Calculated properties

1. ordered Rb₀.₄Na₀.₆I (space group C2/m, No. 12): r2SCAN+rVV10 distance to the next valence band 0.06 eV
2. SrCuSbS₃ (space group P2₁/m, No. 11): r2SCAN distance to the next valence band 0.13 eV
3. RaSr₃F₈ (space group Pm-3m, No. 221): r2SCAN distance to the next valence band 0.23 eV
4. Cs₂SrHgCl₆ (space group Fm-3m, No. 225): r2SCAN+rVV10 distance to the next valence band 0.00 eV
5. Cs₅AgI₄ (space group I4/mmm, No. 139): r2SCAN+rVV10 distance to the next valence band 2.01 eV
6. CsPdH (space group Cmcm, No. 63): r2SCAN+rVV10 distance to the next valence band 0.10 eV
7. C₇H₅F₂NO (space group P2₁, No. 4): r2SCAN+rVV10 distance to the next valence band 0.00 eV
8. Ca₅Al₂Si₃O₁₄ (space group C2/c, No. 15): r2SCAN distance to the next valence band 0.00 eV
9. DyHBr₂ (space group R3m, No. 160): r2SCAN+rVV10 distance to the next valence band 0.95 eV
10. RbKAgH3 (space group P21/m): r2SCAN distance to the next valence band 0.04 eV
11. Rb₂AuAsS₄ (space group P2₁/m, No. 11): r2SCAN+rVV10 distance to the next valence band 0.40 eV
12. C₁₄H₁₀ClN₃S (space group P-1, No. 2): r2SCAN+rVV10 distance to the next valence band 0.06 eV